DFT results

1. La8Ge3Te4S (R-3m, no. 166): r²SCAN+rVV10 ⟨V_Bader⟩(La) 24.2 Å3, ⟨V_Bader⟩(Ge) 37.0 Å3, ⟨V_Bader⟩(Te) 42.7 Å3, ⟨V_Bader⟩(S) 31.6 Å3
2. C6H4F3N (P2_12_12_1, no. 19): r²SCAN+rVV10 ⟨V_Bader⟩(C) 9.3 Å3, ⟨V_Bader⟩(H) 4.9 Å3, ⟨V_Bader⟩(N) 15.9 Å3, ⟨V_Bader⟩(F) 15.7 Å3
3. Chevrel-phase TlMo6S8: r2SCAN meta-GGA ⟨V_Bader⟩(Tl) 26.8 Å3, ⟨V_Bader⟩(Mo) 13.3 Å3, ⟨V_Bader⟩(S) 23.4 Å3
4. GdMgCuAs2 (P3m1, no. 156): r2SCAN meta-GGA ⟨V_Bader⟩(Gd) 17.6 Å3, ⟨V_Bader⟩(Mg) 6.2 Å3, ⟨V_Bader⟩(Cu) 16.7 Å3, ⟨V_Bader⟩(As) 31.8 Å3